Calculated properties

## amorphous InGaZnO4 with a surface OH density of 6.9 nm⁻², band of the Ga-O stretch of OH bonded to Ga (the lower in wavenumber of 2 such; one mode per cell) at the reacting site after the step O-H* + O-AlMe2* → (O)2AlMe* + CH4 (earlier: AlMe3 monomer binds at O-H and loses Me as CH4), cell area 1.2 nm²
DFT-PBEsol results
remark: such values missed their lab check in r2SCAN+rVV10; one small patch, and a learned potential made the glass; another conformer than in r2SCAN+rVV10; the product may have lower forms
harmonic normal-mode frequency: 595 1/cm

## alpha-phase Al2O3 with a clean exposed (1-102) plane, ordered monolayer of the alcohol C12H26O (R-OH → RO* + H*, R = dodecyl, H* on a surface anion)
rev-vdW-DF2 results
remark: not checked against measurements; a small difference, which magnifies errors
differential reaction energy per molecule from 2.74 to 4.11 molecules/nm² (negative = favorable): -3.1 eV

## amorphous oxide of In and Zn in the atomic ratio 1:5, Zn atom (bonded to 4 O; 3.97 Å from the defect) at an O vacancy holding one H (charge -1; as H on metal; the missing O was bonded to 4 Zn; nearest metals Zn at 1.7 Å, Zn at 1.8 Å, Zn at 1.9 Å, Zn at 2.1 Å and Zn at 3.2 Å)
DFT-r2SCAN results
remark: such values missed their lab check; a learned potential made the glass; it may ionize in a larger cell; metals trap two of the electrons, and in HSE06 such forms are almost never as stable as charge +1
⁶⁷Zn NMR quadrupolar coupling parameter C_Q: 21.0 MHz
asymmetry ηQ of the quadrupole coupling tensor: 0.16

## carbon-depositing step COH* → OH* + C* on aluminum-terminated NiAl(100)
RPBE//rev-vdW-DF2 results
remark: the saddle has no imaginary mode on a rigid slab
transition-state energy relative to the adsorbed reactant: 0.68 eV